First-principles data

[r²SCAN+rVV10] Bi1 In1 Sn2 in Fm-3m: absorption of a small sphere in water (400 to 700 nm) = 5.3 μm²/μm³, absorption of a small sphere in water (700 to 1350 nm) = 1.5 μm²/μm³
[r2SCAN meta-GGA] Cu1 Pd4 Te1 in Cmcm: absorption of a small sphere in water (400 to 700 nm) = 18 μm²/μm³, absorption of a small sphere in water (700 to 1350 nm) = 4.4 μm²/μm³
[r2SCAN meta-GGA] MgZr2Pd2 in P4/mbm: absorption of a small sphere in water (400 to 700 nm) = 16 μm²/μm³, absorption of a small sphere in water (700 to 1350 nm) = 5.4 μm²/μm³
[r2SCAN meta-GGA] Mg8Ga3Sn2 in Cmmm: absorption of a small sphere in water (400 to 700 nm) = 9.1 μm²/μm³, absorption of a small sphere in water (700 to 1350 nm) = 3.2 μm²/μm³
[r2SCAN meta-GGA] La2 Zn3 in Fdd2: absorption of a small sphere in water (400 to 700 nm) = 20 μm²/μm³, absorption of a small sphere in water (700 to 1350 nm) = 4.0 μm²/μm³
[r2SCAN meta-GGA] Cu1 Ni1 Ta1 in P-6m2: absorption of a small sphere in water (400 to 700 nm) = 9.0 μm²/μm³, absorption of a small sphere in water (700 to 1350 nm) = 5.2 μm²/μm³
[r2SCAN meta-GGA] Fe2 Ni7 in P-31m: absorption of a small sphere in water (400 to 700 nm) = 13 μm²/μm³, absorption of a small sphere in water (700 to 1350 nm) = 3.8 μm²/μm³
[r2SCAN meta-GGA] C2 N1 V6 in P-31m: absorption of a small sphere in water (400 to 700 nm) = 11 μm²/μm³, absorption of a small sphere in water (700 to 1350 nm) = 3.9 μm²/μm³
[r2SCAN meta-GGA] Au2 Mg2 Y1 Zn2 in R-3m: absorption of a small sphere in water (400 to 700 nm) = 30 μm²/μm³, absorption of a small sphere in water (700 to 1350 nm) = 3.5 μm²/μm³
[r2SCAN meta-GGA] Au2 Ga1 Zn1 in C2/c: absorption of a small sphere in water (400 to 700 nm) = 9.5 μm²/μm³, absorption of a small sphere in water (700 to 1350 nm) = 2.3 μm²/μm³
[r2SCAN meta-GGA] Hf3 Mg5 in P4/mmm: absorption of a small sphere in water (400 to 700 nm) = 13 μm²/μm³, absorption of a small sphere in water (700 to 1350 nm) = 2.0 μm²/μm³
[r2SCAN meta-GGA] MoCoP in P-62m: absorption of a small sphere in water (400 to 700 nm) = 11 μm²/μm³, absorption of a small sphere in water (700 to 1350 nm) = 3.8 μm²/μm³